DFT results

YPSe4 (P-1, No. 2), at 0.5 GPa | rVV10 | lowest ω_opt(Γ) (< 0 if imaginary) 51.51 cm-1
ScGaAl (Pmma, No. 51) | PET-MAD-S 1.6 (machine-learned potential) | mean atomic volume 17.6 A^3/atom
NiO2F (C2221, No. 20) | HSE06 | mean atomic volume 9.7 A^3/atom
RuPd5GeSi2 (Amm2) | MACE-MPA-0 (machine-learned potential) (remark: without LO-TO splitting) | top zone-centre optical mode 357 cm-1